Hf0.5Zr0.5O2 in the tetragonal P42/nmc phase with 6.25% yttrium and 6.25% tantalum substitution on the cation sublattice, stress-free, one quasi-random Hf14Zr14Y2Ta2O64 cell | r²SCAN+rVV10 | cell volume normalized per cation site: 33.52 Å^3
antipolar orthorhombic (Pbca) HfO2 with Sn on 3.12% of the cation sites and uncompensated vacancies on 1.56% of the O sites, stress-free, one quasi-random Hf31SnO63 cell | r²SCAN+rVV10 | cell volume normalized per cation site: 32.92 Å^3
polar orthorhombic (Pca21) ZrO2 with Ca on 3.12% of the cation sites and compensating vacancies on 1.56% of the O sites, (111) film at -2% biaxial strain, one quasi-random Zr31CaO63 cell, lowest unconstrained path found for polarization reversal in 32 formula units | r²SCAN+rVV10 | volume per cation site at the transition state: 33.54 Å^3 | computed bandgap (at the transition state): 4.20 eV
h-BN-like ZnO with 8.33% Be substitution on the cation sublattice, layers constrained to be planar, stress-free, one quasi-random Zn44Be4O48 cell | r²SCAN+rVV10 | cell volume normalized per cation site: 21.80 Å^3 | c/a ratio: 1.352
Gd/Ta co-substituted Pca2₁ HfO2 (Gd on 12.5% of cation sites, Ta on 12.5% of cation sites), stress-free, one quasi-random Hf24Gd4Ta4O64 cell, lowest unconstrained path found for polarization reversal in 32 formula units | r²SCAN+rVV10 (remark: 4f levels left out) | volume per cation site at the transition state: 34.00 Å^3 | computed bandgap (at the transition state): 4.30 eV
indium and niobium co-doped ZrO2, antipolar orthorhombic phase (Pbca), at 3.12% and 3.12% of cation sites, respectively, stress-free, one quasi-random Zr30InNbO64 cell | r²SCAN+rVV10 | cell volume normalized per cation site: 33.58 Å^3
HfO2 in the polar orthorhombic Pca2_1 structure with La replacing 6.25% and Sc replacing 6.25% of the cations, charge-balanced by vacancies on 3.12% of the O sites, stress-free, one quasi-random Hf28La2Sc2O62 cell | r²SCAN+rVV10 | cell volume normalized per cation site: 33.66 Å^3 | average polar anion displacement relative to the fluorite structure: 0.267 Å
wurtzite GaN with Y on 33.3% of the cation sites, (0001) film at -3% biaxial strain, one quasi-random Ga32Y16N48 cell, uniform polarization reversal through the layered hexagonal structure | r²SCAN+rVV10 | volume per cation site at the transition state: 27.01 Å^3 | c/a ratio at the saddle point: 1.743 | computed bandgap (at the transition state): 1.69 eV
Gd,Ge-codoped t-ZrO2 (P42/nmc) with 6.25% Gd and 3.12% Ge on the cation sublattice and 1.56% of O sites vacant for charge compensation, stress-free, one quasi-random Zr29Gd2GeO63 cell | r²SCAN+rVV10 | cell volume normalized per cation site: 33.73 Å^3
wurtzite-type AlN containing Si at 6.25% of cation sites and charge-balancing cation vacancies at 2.08% of cation sites, stress-free, one quasi-random Al44Si3N48 cell | r²SCAN+rVV10 | cell volume normalized per cation site: 20.59 Å^3 | c/a ratio: 1.604 | internal parameter u averaged over the cell: 0.3816
polar orthorhombic (Pca21) HfO2 with Ce on 25% of the cation sites, stress-free, one quasi-random Hf24Ce8O64 cell, lowest unconstrained path found for polarization reversal in 32 formula units | r²SCAN+rVV10 | volume per cation site at the transition state: 35.03 Å^3 | computed bandgap (at the transition state): 2.30 eV
wurtzite-structure Al0.75Sc0.25N containing 8.33 at.% zinc and 8.33 at.% titanium relative to total cations, stress-free, one quasi-random Al28Sc12Ti4Zn4N48 cell | r²SCAN+rVV10 | cell volume normalized per cation site: 22.97 Å^3 | c/a ratio: 1.537 | internal parameter u averaged over the cell: 0.3936
polar orthorhombic (Pca21) Hf0.75Zr0.25O2 with uncompensated vacancies on 4.69% of the O sites, stress-free, one quasi-random Hf24Zr8O61 cell, lowest unconstrained path found for polarization reversal in 32 formula units | r²SCAN+rVV10 (remark: the saddle is unconfirmed) | volume per cation site at the transition state: 32.79 Å^3 | computed bandgap (at the transition state): 1.35 eV
tetragonal P42/nmc HfO2 with Ce substituting 12.5% of the cations, clamped to the polar phase's (111) plane at 0% biaxial strain, in its own lowest orientation, one quasi-random Hf28Ce4O64 cell | r²SCAN+rVV10 (remark: the tetragonal cell is distorted, and is tetragonal only on average) | cell volume normalized per cation site: 34.02 Å^3 | mean in-plane stress (tensile positive): 0.0 GPa
wurtzite AlN with B on 8.33% of the cation sites, (0001) film at 0% biaxial strain, one quasi-random Al44B4N48 cell, uniform polarization reversal through the layered hexagonal structure | r²SCAN+rVV10 | volume per cation site at the transition state: 18.54 Å^3 | c/a ratio at the saddle point: 1.492 | computed bandgap (at the transition state): 4.18 eV
monoclinic (P21/c) HfO2 with Gd on 6.25% of the cation sites and compensating vacancies on 1.56% of the O sites, clamped to the polar phase's (111) plane at +3% biaxial strain, in its own lowest orientation, one quasi-random Hf30Gd2O63 cell | r²SCAN+rVV10 | cell volume normalized per cation site: 34.12 Å^3 | mean in-plane stress (tensile positive): -0.3 GPa
polar o-HfO2 with 6.25% of the cations replaced by Ti, (111) film at -3% biaxial strain, one quasi-random Hf30Ti2O64 cell, lowest unconstrained path found for polarization reversal in 32 formula units | r²SCAN+rVV10 | volume per cation site at the transition state: 31.69 Å^3 | computed bandgap (at the transition state): 3.50 eV
polar orthorhombic (Pca21) Hf0.5Zr0.5O2 with Sc on 6.25% of the cation sites and Ta on 6.25% of the cation sites, stress-free, one quasi-random Hf14Zr14Sc2Ta2O64 cell, uniform polarization reversal with oxygen crossing the cation planes, through Pbcm | r²SCAN+rVV10 | volume per cation site at the transition state: 32.48 Å^3 | computed bandgap (at the transition state): 4.22 eV
polar orthorhombic (Pca21) ZrO2 with Mg on 3.12% of the cation sites and compensating vacancies on 1.56% of the O sites, (001) film at +2% biaxial strain, one quasi-random Zr31MgO63 cell, uniform polarization reversal through the tetragonal structure | r²SCAN+rVV10 (remark: the band's highest image may be no saddle; the tetragonal structure is no minimum here, so the path may pass by others) | volume per cation site at the transition state: 34.86 Å^3 | computed bandgap (at the transition state): 4.36 eV
Y-doped wurtzite Al0.75Sc0.25N with Y on 8.33% of cation sites, (0001) film at 0% biaxial strain, one quasi-random Al32Sc12Y4N48 cell, lowest unconstrained path found for polarization reversal in 48 formula units | r²SCAN+rVV10 | volume per cation site at the transition state: 23.81 Å^3 | c/a ratio at the saddle point: 1.553 | computed bandgap (at the transition state): 3.49 eV
h-BN-like Ga0.75Sc0.25N with 16.7% B substitution on the cation sublattice, layers constrained to be planar, stress-free, one quasi-random Ga28Sc12B8N48 cell | r²SCAN+rVV10 | cell volume normalized per cation site: 22.50 Å^3 | c/a ratio: 1.492
tetragonal-phase ZrO2 (P42/nmc) with substitutional nitrogen on 3.12% of the anion sublattice and 1.56% of oxygen sites left empty as compensating vacancies, clamped to the polar phase's (111) plane at 0% biaxial strain, in its own lowest orientation, Zr32O61N2 cell | r²SCAN+rVV10 | cell volume normalized per cation site: 33.64 Å^3 | mean in-plane stress (tensile positive): 0.8 GPa
h-BN-like GaN with 25% Sc substitution on the cation sublattice, layers constrained to be planar, clamped to the wurtzite phase's (0001) plane at +3% biaxial strain, one quasi-random Ga36Sc12N48 cell | r²SCAN+rVV10 | cell volume normalized per cation site: 22.86 Å^3 | c/a ratio: 1.385 | mean in-plane stress (tensile positive): -5.7 GPa
tetragonal (P42/nmc) HfO2 with Ti on 9.38% of the cation sites, stress-free, one quasi-random Hf29Ti3O64 cell | r²SCAN+rVV10 (remark: the tetragonal cell is distorted, and is tetragonal only on average) | cell volume normalized per cation site: 33.00 Å^3
polar orthorhombic (Pca21) Hf0.5Zr0.5O2 with La on 6.25% of the cation sites and compensating vacancies on 1.56% of the O sites, (001) film at +1% biaxial strain, one quasi-random Hf15Zr15La2O63 cell, uniform polarization reversal with the polar and spacer layers swapping roles | r²SCAN+rVV10 | volume per cation site at the transition state: 34.95 Å^3 | computed bandgap (at the transition state): 3.84 eV
HfO2 in the polar orthorhombic Pca2_1 structure with Al replacing 6.25% and Y replacing 6.25% of the cations, charge-balanced by vacancies on 3.12% of the O sites, stress-free, one quasi-random Hf28Al2Y2O62 cell, uniform polarization reversal with oxygen crossing the cation planes, through Pbcm | r²SCAN+rVV10 (remark: the polar phase is strongly distorted) | volume per cation site at the transition state: 32.61 Å^3 | computed bandgap (at the transition state): 3.90 eV
Gd/Ta co-substituted Pca2₁ ZrO2 (Gd on 12.5% of cation sites, Ta on 12.5% of cation sites), stress-free, one quasi-random Zr24Gd4Ta4O64 cell, uniform polarization reversal with the polar and spacer layers swapping roles | r²SCAN+rVV10 (remark: 4f levels left out) | volume per cation site at the transition state: 34.59 Å^3 | computed bandgap (at the transition state): 4.24 eV
wurtzite-structure GaN containing 12.5 at.% calcium and 12.5 at.% silicon relative to total cations, stress-free, one quasi-random Ga36Ca6Si6N48 cell, uniform polarization reversal through the layered hexagonal structure | r²SCAN+rVV10 | volume per cation site at the transition state: 22.70 Å^3 | c/a ratio at the saddle point: 1.359 | computed bandgap (at the transition state): 1.61 eV
antipolar orthorhombic Hf0.5Zr0.5O2 (Pbca) with 12.5 cat.% Y, 6.25 cat.% Ge and charge-compensating oxygen vacancies (3.12% of O sites), stress-free, one quasi-random Hf13Zr13Y4Ge2O62 cell | r²SCAN+rVV10 | cell volume normalized per cation site: 33.73 Å^3
polar orthorhombic (Pca21) Hf0.5Zr0.5O2 with Gd on 6.25% of the cation sites and compensating vacancies on 1.56% of the O sites, (001) film at +1% biaxial strain, one quasi-random Hf15Zr15Gd2O63 cell, uniform polarization reversal with oxygen crossing the cation planes, through Pbcm | r²SCAN+rVV10 (remark: 4f levels left out) | volume per cation site at the transition state: 33.53 Å^3 | computed bandgap (at the transition state): 3.77 eV
wurtzite AlN with Er on 25% of the cation sites, stress-free, one quasi-random Al36Er12N48 cell, uniform polarization reversal through the layered hexagonal structure | r²SCAN+rVV10 (remark: 4f levels left out) | volume per cation site at the transition state: 22.85 Å^3 | c/a ratio at the saddle point: 1.290 | computed bandgap (at the transition state): 2.08 eV
wurtzite Ga0.75Sc0.25N with B on 12.5% of the cation sites, stress-free, one quasi-random Ga30Sc12B6N48 cell, uniform polarization reversal through the layered hexagonal structure | r²SCAN+rVV10 | volume per cation site at the transition state: 22.50 Å^3 | c/a ratio at the saddle point: 1.447 | computed bandgap (at the transition state): 2.08 eV